Crystal, Symmetry, System, Functional, Remark, Result
vanadium nitride (V2N), #162, "migration of the carbon interstitial, via a kick-out step in which C replaces a lattice N atom", r2SCAN+rVV10 on rescaled r2SCAN geometries, "not checked against measurements; the lowest interstitial has a host atom off its site, which may take a high barrier to reach; in the undisturbed crystal it would dissolve less, bind to vacancies more strongly and perhaps move faster", migration energy for three-dimensional diffusion excluding zero-point energy 2.73 eV; E_m for 3D diffusion (incl. r2SCAN ZPE) 2.70 eV
zirconium boride (ZrB2), #191, migration of the oxygen interstitial, r2SCAN+rVV10 on rescaled r2SCAN geometries, not checked against measurements, migration energy for three-dimensional diffusion excluding zero-point energy 1.17 eV; E_m for 3D diffusion (incl. r2SCAN ZPE) 1.13 eV
ruthenium silicide (RuSi), #221, "migration of the iodine interstitial, at the energy minimum I displaces one Si atom and sits on its lattice site", DFT-r2SCAN, "not checked against measurements; the small cell strains the interstitial, raising its energy; the small cell strains the saddle, raising its energy", migration energy for three-dimensional diffusion excluding zero-point energy 1.80 eV; zero-point-corrected energy barrier to three-dimensional migration 1.80 eV